Within PBE, ordered Ge₀.₅Si₀.₅O₂ (P2₁) is found to have a heat of formation of -2.18 eV per atom.
a TiW(0 1 0) slab (Cmmm) (11.4 Å film) was studied in optB88-vdW, where its work function φ equals 4.76 eV.
A 2D sheet of LuLaTe₆ (under +2.4% of biaxial strain in its plane) was studied in PBEsol, where its work function φ equals 5.11 eV.
Within PBEsol+D3, ordered Mg₀.₅Zn₀.₅O (R3̄m) (remark: doubtful: it includes the strain energy of another functional's geometry) is found to have a heat of formation of -2.23 eV per atom.
TaV2MoO6 (R3) was studied in WC (remark: doubtful), where its net spin moment equals 0.30 Bohr magnetons per atom.
Within PBEsol, the (001) surface of rutile MoO2 (P42/mnm) (4.7 Å film) is found to have an avg. NN distance rNN of 1.867 Å, a film thickness t from the outermost nuclear positions of 2.761 Å and a shortest interatomic distance of 1.847 Å.
a BaZnF₄(0 1 0) slab (Cmc2₁) (7.3 Å film) was studied in r2SCAN+D3(BJ)-ATM, where its theoretical minimum direct energy gap equals 5.409 eV.
A neutral Te vacancy in WMoSe3Te (P3m1) (24-atom cell) was studied in PBE+D3(BJ), where its theoretical occupied-unoccupied gap equals 0.195 eV.